DFT results

| Crystal | Case | Method | Remark | Result |
|---|---|---|---|---|
| gaseous SiEt(NMe2)2⁻ | singlet, anion of: bis(dimethylamido)(ethyl)silicon | ωB97X-D3(BJ) | - | distance between the central Si atom and a coordinating C atom 1.956 Å; shortest Si–N bond length (central atom to ligand) 1.803 Å; longest centre–ligand distance r_max(Si–N) 1.857 Å; smallest C–Si–N bond angle 97 deg; largest C–Si–N bond angle 100 deg; ∠N–Si–N 98 deg |
| an isolated pair of neutral Se and Au atoms | lowest electronic state found, classical scattering by the repulsive part of the potential, Se striking Au at rest, by laboratory energy | scalar-relativistic r2SCAN | not checked against measurements | nuclear contribution to the stopping cross section at 140 eV 277 eV Å²; nuclear contribution to the stopping cross section at 420 eV 550 eV Å²; nuclear contribution to the stopping cross section at 1401 eV 1050 eV Å²; nuclear contribution to the stopping cross section at 4203 eV 1740 eV Å² |
| monoclinic (P21/c) ZrO2 with La on 3.12% of the cation sites, Ga on 3.12% of the cation sites and compensating vacancies on 1.56% of the O sites | stress-free, one quasi-random Zr30LaGaO63 cell | r2SCAN+rVV10 | not checked against measurements | average high-frequency dielectric constant ε∞ 4.85 |
| gas-phase dissociative electron attachment e⁻ + RhCp(NH3) → RhCp⁻ + NH3 | - | r2SCAN-D4//ωB97X-D3(BJ) | not checked against measurements | thermodynamic threshold (T = 0 K) 0.39 eV |